reaction Mo(HN(CH3)2)N* → MoN* + HN(CH3)2* on Mo/N-terminated β-Mo2N(001)
functional: harmonic transition-state theory on r²SCAN+rVV10//rev-vdW-DF2
remark: the same calculation in rev-vdW-DF2 missed its lab check on barriers; the program warned about an electronic state
log10(k_f/s⁻¹) at 200 °C: 1.4
log10(k_f/s⁻¹) at 300 °C: 3.5
log10(k_f/s⁻¹) at 400 °C: 4.9

elementary step CH₂NH₂* → CH₂NH* + H* on the Ru/Si-terminated (110) surface of RuSi in the CsCl structure type
functional: harmonic transition-state theory on rev-vdW-DF2
remark: this method missed its lab check on barriers
log10(k_f/s⁻¹) at 200 °C: 1.3
log10(k_f/s⁻¹) at 300 °C: 3.4
log10(k_f/s⁻¹) at 400 °C: 4.8
log10 of the reverse rate constant in s⁻¹ at 300 °C, per site at unit coverages: 4.8

Ir(C₂H₄)(acac)(ads) → Ir(C₂H₄)(ads) + acac(ads) on Ir(211), acac: acetylacetonate
functional: harmonic transition-state theory on rev-vdW-DF2
remark: this method missed its lab check on barriers
log10(k_f/s⁻¹) at 200 °C: 7.9
log10(k_f/s⁻¹) at 300 °C: 8.7
log10(k_f/s⁻¹) at 400 °C: 9.2
log10 of the reverse rate constant in s⁻¹ at 300 °C, per site at unit coverages: 3.5

H-transfer step from adsorbed NH₃ to the Ru(0001) surface, NH₃* → NH₂* + H*
functional: harmonic transition-state theory on rev-vdW-DF2
remark: this method missed its lab check on barriers
log10(k_f/s⁻¹) at 200 °C: 1.0
log10(k_f/s⁻¹) at 300 °C: 3.0
log10(k_f/s⁻¹) at 400 °C: 4.4
log10 of the reverse rate constant in s⁻¹ at 300 °C, per site at unit coverages: 1.2
log10 γ at 300 °C, γ = reaction probability per gas-surface collision: -2.7

Cl-transfer step from adsorbed SiCl₂CH₃ to the Mo(110) surface, SiCl₂CH₃* → SiClCH₃* + Cl*
functional: harmonic transition-state theory on r²SCAN+rVV10//rev-vdW-DF2
remark: the same calculation in rev-vdW-DF2 missed its lab check on barriers; further bonds break past the saddle
log10(k_f/s⁻¹) at 200 °C: 12.6
log10(k_f/s⁻¹) at 300 °C: 12.7
log10(k_f/s⁻¹) at 400 °C: 12.7
log10 of the reverse rate constant in s⁻¹ at 300 °C, per site at unit coverages: 7.7

elementary step Ti(NH)Cl₂* → Ti(NH)Cl* + Cl* at the N/Ti-terminated (100) surface of TiN
functional: harmonic transition-state theory on rev-vdW-DF2
remark: this method missed its lab check on barriers
log10(k_f/s⁻¹) at 200 °C: -0.3
log10(k_f/s⁻¹) at 300 °C: 2.0
log10(k_f/s⁻¹) at 400 °C: 3.6
log10 of the reverse rate constant in s⁻¹ at 300 °C, per site at unit coverages: 9.8

H atom transfer from adsorbed CH₃C(CH)CH₂ to the Si-terminated Mo₃Si(110) surface, leaving CH₃C(CH)CH*
functional: harmonic transition-state theory on rev-vdW-DF2
remark: this method missed its lab check on barriers
log10(k_f/s⁻¹) at 200 °C: 8.9
log10(k_f/s⁻¹) at 300 °C: 9.7
log10(k_f/s⁻¹) at 400 °C: 10.4
log10 of the reverse rate constant in s⁻¹ at 300 °C, per site at unit coverages: 8.6

reaction RhO(chd)* → Rh(chd)* + O* on Rh(211), chd: 1,3-cyclohexadiene
functional: harmonic transition-state theory on rev-vdW-DF2
remark: this method missed its lab check on barriers
log10(k_f/s⁻¹) at 200 °C: 11.4
log10(k_f/s⁻¹) at 300 °C: 11.6
log10(k_f/s⁻¹) at 400 °C: 11.7
log10 of the reverse rate constant in s⁻¹ at 300 °C, per site at unit coverages: 8.2